* C$_2$H$_6$Zn [P2$_1$/c, No. 14], at 3 GPa: r²SCAN+D3(BJ) (remark: doubtful) electron band mass 1.51 m_e
* SrZnC$_2$O$_6$ [R$\bar{3}$, No. 148]: DFT (PBEsol) electron band mass 0.96 m_e
* PtNi2Ge4 [R-3m]: MACE-MPA-0 (machine-learned potential) heat of formation -0.3 eV atom⁻¹
* PuIn$_3$ [Pm$\bar{3}$m, No. 221]: DFT (PBEsol) (remark: not the ground state) elastic-constant Debye temperature T$_D$ 231.6 K
* HgO (mercuric oxide) [P6$_3$mc, No. 186]: DFT (PBEsol) (remark: doubtful) n at 193 nm 1.923, k at 193 nm 0.922; vs experimental value: HgO (Pnma): refractive index = 2.5 (293 K)
* C34H42N6NiS4 [P-1], at 3 GPa: r²SCAN+D3(BJ) (remark: without LO-TO splitting) highest-frequency Γ mode without LO–TO splitting 3248 cm^-1
* SbInPAs [R3m, No. 160], at 1 GPa: rev-vdW-DF2 DOS within ~0.2 eV of E$_F$ 0.209 states/eV per atom, mean Fermi speed 4.903 10⁵ m/s
* La$_2$Te$_2$S [R$\bar{3}$m, No. 166]: DFT (LDA) calculated band gap E$_g$ 1.0 eV
* CBrAs [R3m, No. 160], -1% biaxial strain in the (0001) plane: HSE06+D3 calculated E$_g$ (direct) 4.094 eV, directional harmonic mean hole mass ⟨1/m$_h$*⟩⁻¹ 1.285 m_e
* Sr$_2$Ag$_2$SeTeF$_2$ [Cm, No. 8]: SevenNet-0 (machine-learned potential) heat of formation -2.0 eV atom⁻¹
* NiIn$_5$ [Pmma, No. 51]: hybrid DFT (HSE06) (remark: doubtful: it includes the strain energy of another functional's geometry) heat of formation -0.1 eV atom⁻¹
* InAlPSb [P3m1, No. 156]: DFT (PBEsol) (remark: without LO-TO splitting) highest-frequency Γ mode without LO–TO splitting 339 cm^-1
* nitronium nitrate (dinitrogen pentoxide), at 1 GPa: HSE06+D3 unit-cell edge length a 5.403 Å, lattice parameter c 6.360 Å, mass density 2.231 g/cc, average nearest-neighbor distance 1.195 Å, distance from nitrogen to the closest atom in its first coordination shell 1.122 Å, longest N–neighbour distance in the first coordination sphere 1.249 Å; vs experimental value: N2O5 (P63/mmc) at ambient pressure: a = 5.45, c = 6.66 Å (293 K); N2O5 (hexagonal, P63/mmc) at ambient pressure: density = 2 g/cm³ (291 K)
* HfTiFe$_3$P$_2$ [R3m, No. 160]: hybrid DFT (HSE06) average volume per atom 12 Å^3/atom
* Cd$_2$Hg$_2$ZnSe$_5$ [I$\bar{4}$m2, No. 119], -2% uniaxial strain along [001]: hybrid DFT (HSE06) calculated band gap E$_g$ 0.8 eV
* AgPtAu$_6$ [I4/mmm, No. 139]: MACE-MPA-0 (machine-learned potential) average volume per atom 18 Å^3/atom